BaPtSi3 in I4mm / r²SCAN / shear modulus: 58 GPa / Young's modulus: 145 GPa
MgCoO2 in P21/m, no. 11 / r2SCAN+U / shear modulus: 104 GPa / Young's modulus: 261 GPa
SiO2 in Cm, no. 8, (20-1) surface plane / r²SCAN (remark: may be polar) / surface energy: 1.09 J/m2; vs expt.: SiO2 (phase not stated): mean surface energy 0.287 J/m² (surface free energy in vacuo)
C14S4F8 in P21/c, no. 14, (10-2) surface plane / r2SCAN+D4 / ionization energy: 5.75 eV